According to PBE0-D3(BJ), the gas-phase reaction Nb(NtBu)(NEt2)3 + NH3 → Nb(NtBu)(NH2)(NEt2)2 + HNEt2 has a size of the imaginary frequency along the reaction coordinate at the transition state of 1270 cm^-1, a transition-state N-H bond length (bond being broken) of 1.280 Å, a transition-state Nb-N bond length (bond being broken) of 2.316 Å, a length of the incipient N-H bond at the first-order saddle point of 1.301 Å and a length of the incipient Nb-N bond at the first-order saddle point of 2.290 Å.
According to PBE0-D3(BJ), the gas-phase reaction AlH2Cl → AlH + HCl has an imaginary-mode wavenumber at the first-order saddle point, sign dropped of 816 cm^-1, a breaking Al-Cl bond distance at the TS of 2.578 Å, a breaking Al-H bond distance at the TS of 1.747 Å and a transition-state Cl–H distance for the bond being formed of 1.562 Å.
According to PBE0-D3(BJ), the gas-phase reaction Al(CH3)2Cp → Al(cyclo[CCHCHCHCH])(CH3) + CH4 has an imaginary-mode wavenumber at the first-order saddle point, sign dropped of 1235 cm^-1, a breaking C-H bond distance at the TS of 1.582 Å, a breaking Al-C bond distance at the TS of 2.252 Å and a transition-state C–H distance for the bond being formed of 1.328 Å.
According to PBE0-D3(BJ), the gas-phase reaction TiH(OiPr)3 → Ti(OiPr)2 + iPrOH has a size of the imaginary frequency along the reaction coordinate at the transition state of 1134 cm^-1, a transition-state Ti-H bond length (bond being broken) of 1.875 Å, a transition-state Ti-O bond length (bond being broken) of 1.942 Å and a length of the incipient O-H bond at the first-order saddle point of 1.175 Å.